Simulation summary

aluminium oxychloride (Pmmn); r²SCAN and r²SCAN+rVV10; highest polar longitudinal frequency: 810 cm-1
K2(OH)Br (P21/m); DFT-r2SCAN; highest polar longitudinal frequency: 3763 cm-1
CaNi3(P2O7)2 (P21/c); r²SCAN+U and HSE06; highest polar longitudinal frequency: 1240 cm-1
CdZnTeSe (R3m); r²SCAN and r²SCAN+rVV10; highest polar longitudinal frequency: 212 cm-1
Ca3Mn(SO4)2(OH)6·3H2O (P63/mmc); r²SCAN+U and HSE06; highest polar longitudinal frequency: 3610 cm-1
Ag2CuAsO4 (P1); DFT-r2SCAN; highest polar longitudinal frequency: 855 cm-1
zinc-blende MgSe (F-43m); r²SCAN and r²SCAN+rVV10; highest polar longitudinal frequency: 345 cm-1
MgSeO4 (Pnma); DFT-r2SCAN; highest polar longitudinal frequency: 990 cm-1
Ag2NiF4 (Pbam); r²SCAN+U and HSE06; highest polar longitudinal frequency: 464 cm-1
barium hexafluorostannate (Fm-3m); DFT-r2SCAN (remark: has imaginary modes); highest polar longitudinal frequency: 607 cm-1
Zn2P2S6 (R-3); r²SCAN and r²SCAN+rVV10; highest polar longitudinal frequency: 598 cm-1
SrB5O7F3 (Cmc21); DFT-r2SCAN; highest polar longitudinal frequency: 1492 cm-1
Ba2ZrTiO6 (Fm-3m); DFT-r2SCAN; highest polar longitudinal frequency: 681 cm-1
NaTbO2 (I41/amd); DFT-r2SCAN; highest polar longitudinal frequency: 577 cm-1
RbKS (Pnma); r²SCAN and r²SCAN+rVV10; highest polar longitudinal frequency: 248 cm-1
BaLaCuO2(BO3) (P4bm); r²SCAN and HSE06; highest polar longitudinal frequency: 1323 cm-1